C center in Al₂₀Ga₂₆B₂N₄₈ at −1.5% lattice strain | HSE (32% exact exchange) | energy over the unstrained binaries 111 meV per cation
C in Al35Ga10In3N48 | HSE (32% exact exchange) | energy over the unstrained binaries 43 meV per cation
Ge incorporated into Al₄₃In₅N₄₈ | HSE (32% exact exchange) | energy over the unstrained binaries 57 meV per cation
S incorporated into Al₃₆Ga₁₂N₄₈ | HSE (32% exact exchange) | energy over the unstrained binaries 8 meV per cation
Sn in Al48N48 | HSE (32% exact exchange) | energy over the unstrained binaries 0 meV per cation
Se in Al32Ga16N48 at +2% strain | HSE (32% exact exchange) | energy over the unstrained binaries 17 meV per cation
Sn center in Al₃₈Ga₈B₂N₄₈ at −1.5% lattice strain | HSE (32% exact exchange) | energy over the unstrained binaries 104 meV per cation
C in Al45In3N48 at +2% strain | HSE (32% exact exchange) | energy over the unstrained binaries 48 meV per cation
C center in Al₂₂Ga₂₄In₂N₄₈ at +0.6% lattice strain | HSE (32% exact exchange) | energy over the unstrained binaries 27 meV per cation
Se in Al39Ga4In5N48 | HSE (32% exact exchange) | energy over the unstrained binaries 61 meV per cation
S incorporated into Al₄₀Ga₆In₂N₄₈ | HSE (32% exact exchange) | energy over the unstrained binaries 30 meV per cation